Simulation summary

| compound | symmetry | system | theory | d(Mo–C) for the 4 closest C atoms [Å] | Mo–C stretching force constant for the 4 nearest C neighbors [eV/Å²] |
|---|---|---|---|---|---|
| 3C-SiC | F-43m | Mo on Si's site, charge +2 | r²SCAN | 1.95 | 16.4 |